| Compound | Space group | Method | Result |
|---|---|---|---|
| Na2LiCuBr5 | Cmc21 | r2SCAN+U+rVV10 | mean Bader atomic volume of sodium 10.0 Å3; mean Bader atomic volume of lithium 4.0 Å3; mean Bader atomic volume of copper 12.8 Å3; mean Bader atomic volume of bromine 36.3 Å3 |
| SnIn2Rh3Y3 | Amm2 | r²SCAN | Fermi-level DOS projected onto Y 4d orbitals (per eV per Y atom) 0.66; Fermi-level DOS projected onto Rh 4d orbitals (per eV per Rh atom) 0.42; Fermi-level DOS projected onto In 5s orbitals (per eV per In atom) 0.028; Fermi-level DOS projected onto In 5p orbitals (per eV per In atom) 0.56; Fermi-level DOS projected onto Sn 5s orbitals (per eV per Sn atom) 0.029; Fermi-level DOS projected onto Sn 5p orbitals (per eV per Sn atom) 0.56 |